Calculated properties

B3LYP-D4/C-PCM predicts that the second transition state in the aqueous cleavage of the Si-O bond of Si(OSiH3)2(OH)-OH (a cluster model of SiO2) by HO2⁻ (keeping its O-O bond) (3 further explicit waters, etchant at 1 mol/L, associative path; at this point: H transfer) has a Si-O distance (bond to the leaving group) of 1.940 Å and a magnitude of the imaginary frequency of 263 cm-1. B3LYP-D4/C-PCM predicts that the second transition state for hydrolysis of the Si–O bond in the SiGe cluster model Si(GeH3)3-OH in water (3 further explicit waters, in pure water, associative path; at this point: Si-O breaks and H transfer) has a Si-O distance (bond to the leaving group) of 1.847 Å and a magnitude of the imaginary frequency of 80 cm-1. ωB97X-D3(BJ) gives the gas-phase protolysis SiH(N(CH3)2)3 + HCOOH → Si(N(CH3)2)3(OCHO) + H2 a Si-O distance (new bond in the first product) of 1.71 Å, a Si-O Mayer bond order (new bond in the first product) of 1.01, a Hirshfeld charge on the Si in the first product of 0.50 e, a H-H distance (new bond in the second product) of 0.76 Å and a H-H Mayer bond order (new bond in the second product) of 1.00. B3LYP-D4/C-PCM gives the first transition state in the aqueous cleavage of the Si-O bond of Si(GeH3)3-OH (a cluster model of SiGe) by OH⁻ (3 further explicit waters, etchant at 1 mol/L, associative path; at this point: Si-O forms and H transfer) a Si-O distance (bond to the leaving group) of 1.699 Å, a magnitude of the imaginary frequency of 649 cm-1, a Si-O distance (forming bond) of 2.858 Å and an angle between the forming bond and the bond to the leaving group of 177 degrees. B3LYP-D4/C-PCM gives the first activated complex formed when an aqueous OH⁻ ion breaks the silicon–oxygen bond of the SiO2 model compound Si(OH)2F-OSiH3 (6 further explicit waters, etchant at 1 mol/L, associative path; at this point: Si-O forms) a Si-O distance (bond to the leaving group) of 1.657 Å, a magnitude of the imaginary frequency of 112 cm-1, a Si-O distance (forming bond) of 2.201 Å and an angle between the forming bond and the bond to the leaving group of 81 degrees. B3LYP-D4/C-PCM gives TS3, HF-assisted Si-O hydrolysis of Si(OH)2F-OSi(OH)3 (SiO2 cluster), aq. (3 further explicit waters, etchant at 1 mol/L, associative path; at this point: Si-O breaks) a Si-O distance (bond to the leaving group) of 2.286 Å and a magnitude of the imaginary frequency of 126 cm-1. B3LYP-D4/C-PCM gives the second intermediate in the aqueous cleavage of the Si-O bond of Si(CH3)2(OH)-OSiH3 (a cluster model of a low-k organosilicate) by HF with HCl (3 further explicit waters, etchant at 1 mol/L, its parts already together, associative path; at this point: adduct) a Si-O distance (bond to the leaving group) of 1.794 Å, a Si-F distance (new bond) of 1.735 Å and an angle between the new bond and the bond to the leaving group of 83 degrees. B3LYP-D4/C-PCM predicts that the first intermediate in the aqueous cleavage of the Si-O bond of Si(OH)F2-OSi(OH)3 (a cluster model of SiO2) by F⁻ with NH4⁺ (3 further explicit waters, etchant at 1 mol/L, its parts already together, associative path; at this point: adduct) has a Si-O distance (bond to the leaving group) of 1.649 Å. ωB97X-D3(BJ) predicts that the transition state of the gas-phase reaction Si(OCH3)3(CH2CH2CH3) + cyclo[NHSiH2NHSiH2] → Si(OCH3)2(CH2CH2CH3)(NHSiH2NHSiH2OCH3) (singlet path, step 2 of 2; second reactant: a molecular model of a silazane ring of two Si; surface modeled: silicon nitride) has a Si-O distance (bond that the reaction breaks) of 1.92 Å, a Si-O Mayer bond order (bond that the reaction breaks) of 0.56, a Si-N distance (bond that the reaction breaks) of 2.09 Å, a Si-N Mayer bond order (bond that the reaction breaks) of 0.53, a Si-N distance (bond that the reaction forms) of 1.87 Å and a Si-N Mayer bond order (bond that the reaction forms) of 0.84. B3LYP-D4/C-PCM predicts that the third transition state in the aqueous cleavage of the Si-O bond of Si(CH3)2-O in the ring Si(CH3)2O(SiH2O) (a cluster model of a low-k organosilicate) by HF with H3O⁺ (3 further explicit waters, etchant at 1 mol/L, its parts already together, associative path; at this point: Si-O breaks) has a Si-O distance (bond to the leaving group) of 2.046 Å and a magnitude of the imaginary frequency of 156 cm-1. B3LYP-D4/C-PCM gives the second intermediate in the aqueous cleavage of the Si-O bond of Si(OH)F2-OSi(OH)3 (a cluster model of SiO2) by two HF (3 further explicit waters, etchant at 1 mol/L, its parts already together, associative path; at this point: adduct) a Si-O distance (bond to the leaving group) of 1.629 Å. B3LYP-D4/C-PCM predicts that the first transition state in the aqueous cleavage of the Si-O bond of Si(OH)3-OH by acid hydrolysis with H3O⁺ (no further explicit waters, etchant at 1 mol/L, associative path; at this point: Si-O forms) has a Si-O distance (bond to the leaving group) of 1.755 Å, a magnitude of the imaginary frequency of 68 cm-1, a Si-O distance (forming bond) of 2.926 Å and an angle between the forming bond and the bond to the leaving group of 162 degrees. B3LYP-D4/C-PCM predicts that the second transition state in the aqueous cleavage of the Si-O bond of Si(OH)2-O in the ring Si(OH)2O(SiH2O) (a cluster model of strained SiO2) by water (helped by NH3) (3 further explicit waters, etchant at 1 mol/L, associative path; at this point: Si-O breaks) has a Si-O distance (bond to the leaving group) of 2.072 Å and a magnitude of the imaginary frequency of 112 cm-1. B3LYP-D4/C-PCM gives the second intermediate in the aqueous cleavage of the Si-O bond of Si(OH)2F-OSiH3 (a cluster model of SiO2) by HF (2 further explicit waters, etchant at 1 mol/L, associative path; at this point: adduct) a Si-O distance (bond to the leaving group) of 1.874 Å. B3LYP-D4/C-PCM predicts that the second transition state in the aqueous cleavage of the Si-O bond of Si(NH2)(OH)2-OSiH3 (a cluster model of silicon oxynitride) by water (helped by NH3) (3 further explicit waters, etchant at 1 mol/L, associative path; at this point: Si-O breaks) has a Si-O distance (bond to the leaving group) of 2.393 Å and a magnitude of the imaginary frequency of 139 cm-1.